Simulation summary

r2SCAN+rVV10 on rescaled rev-vdW-DF2 geometries predicts that subsurface interstitial O under the Ni-terminated δ-Ni2Si(100) surface (axes b < a < c, the most weakly bound atom of an adsorbed layer of 5.7 O atoms/nm² (3 per cell), with the others left on the surface, most stable site up to 2.15 Å deep) (remark: the same calculation in rev-vdW-DF2 missed its lab check on pure metals; reference state: metastable, as a structure with a displaced host atom lies lower) has an energy difference ΔE with respect to O at the surface adsorption site of 1.19 eV.
rev-vdW-DF2 gives O absorbed interstitially just beneath the RhAl(110) surface with Al/Rh termination (O coverage 10.6 atoms/nm² (8 per cell), most weakly bound atom at its most stable site 2.15–4.3 Å below the surface, the rest staying adsorbed) (remark: this method missed its lab check on pure metals; the layer reconstructs the surface, and other reconstructions may be lower; a whole plane shifted sideways, so it may depend on the slab's size) an energy difference ΔE with respect to O at the surface adsorption site of 3.60 eV.
rev-vdW-DF2 predicts that oxygen interstitial in the subsurface region of CoSi₂(111) (Si-terminated) (10.1 O/nm² adlayer (5 per cell), weakest-bound atom placed in its most stable position at most 2.58 Å beneath the surface, all others adsorbed) (remark: this method missed its lab check on pure metals; the thin clean slab is slightly more stable with its upper planes slid; the layer reconstructs the surface, and other reconstructions may be lower; metastable, as a structure with a displaced host atom lies over 1 eV lower; reference state: metastable, as a structure with a displaced host atom lies lower) has an energy difference ΔE with respect to O at the surface adsorption site of 0.93 eV.
RPBE on rescaled rev-vdW-DF2 geometries gives O absorbed interstitially just beneath the IrAl(110) surface with Al/Ir termination (9.8 O/nm² adlayer (5 per cell), weakest-bound atom placed in its most stable position at most 2.15 Å beneath the surface, all others adsorbed) (remark: the same calculation in rev-vdW-DF2 missed its lab check on pure metals) an energy difference ΔE with respect to O at the surface adsorption site of 1.73 eV.